DFT results

Q: What does r2SCAN meta-GGA give for an O atom (bonded to 3 In and 1 Zn; 3.68 Å from the defect) at interstitial H (charge +1; as a hydroxyl; nearest metals In at 2.5 Å, In at 2.7 Å, In at 2.7 Å, Zn at 2.7 Å and Ga at 2.7 Å) in a-InGaZnO<sub>4</sub> (cooling rate 3 K/ps) (remark: such values missed their lab check; a learned potential made the glass)?
A: The ¹⁷O QCC (C_Q) is -2.58 MHz and the asymmetry parameter η of the electric field gradient tensor is 0.44.